According to GGA-PBEsol, MnFe3Ni12 [P4/mmm] (on the lattice of MnPd3Ni12) has an elastic stiffness c13 of 123.4 GPa, an elastic stiffness c33 of 240.7 GPa, an elastic stiffness c44 of 123.8 GPa, a highest spin magnetic moment among all atomic sites of 3.358 μB, an isotropic Poisson ratio (VRH) of 0.261 and an isotropic aggregate V_P of 5.787 km s⁻¹.
At the GGA-PBEsol level, HgBeS2 [R3m, No. 160] shows an elastic stiffness c13 of 52.94 GPa, an elastic stiffness c33 of 169.9 GPa, an elastic stiffness c44 of 29.58 GPa, an isotropic Poisson ratio (VRH) of 0.320, an isotropic aggregate V_P of 4.289 km s⁻¹ and a polycrystalline transverse sound velocity of 2.207 km s⁻¹.
At the r²SCAN level, BaCaPH [P6_3mc, No. 186] shows an elastic stiffness c13 of 28.14 GPa, an elastic stiffness c33 of 33.05 GPa, an elastic stiffness c44 of 24.99 GPa, an isotropic Poisson ratio (VRH) of 0.290, an isotropic aggregate V_P of 4.227 km s⁻¹ and a polycrystalline transverse sound velocity of 2.299 km s⁻¹.
According to GGA-PBEsol, chalcopyrite-type CuPN2 has an elastic stiffness c13 of 181.6 GPa, an elastic stiffness c33 of 355.3 GPa, an elastic stiffness c44 of 127.9 GPa, an isotropic Poisson ratio (VRH) of 0.300, an isotropic aggregate V_P of 8.241 km s⁻¹ and a polycrystalline transverse sound velocity of 4.408 km s⁻¹.